First-principles data

PBE gives a neutral vacancy on the N sublattice (next to 3 Hf and 3 Ti) in trigonal HfZrTiN3 (P3m1) (24-atom supercell) a mean radial shift ⟨Δr⟩ of the defect's first neighbours (negative if inward) of 0.049 Å and a largest displacement magnitude among host-lattice atoms of 0.080 Å.

In experiments on Ni (Fm-3m), the saturation moment per atom is 0.616 μB (extrapolated to 0 K). LDA predicts that hcp Ni has a net magnetic moment μ of 0.61 Bohr magnetons per atom.

PBEsol gives Cs2YAsSe (P-6m2) an a-axis length of 4.728 Å, a cell parameter along the c axis of 11.01 Å, a density of 3.964 g cm⁻³, a ⟨dNN⟩ of 3.112 Å and an average distance from Y to its 3 nearest neighbors of 2.730 Å.

SevenNet-0 (machine-learned potential) gives orthorhombic Hf3TiO8 (Fmm2) an average volume per atom of 11.0 Å³ per atom.

PBEsol gives the (110) surface of SiCO4 (C2221) (4.4 Å film) a surface energy σ of 0.53 J m⁻².

PBEsol gives trigonal GaAlN2 (P3m1) an average volume per atom of 10.9 Å³ per atom.

In experiments on ZnS (P63mc), a = 3.82, c = 24.96 Å (8H). r2SCAN gives 8H-ZnS an a-axis length of 3.809 Å and a cell parameter along the c axis of 24.90 Å.

PET-MAD-S 1.6 (machine-learned potential) predicts that orthorhombic Pt2GeSi (Pmn21) has an average volume per atom of 15.8 Å³ per atom.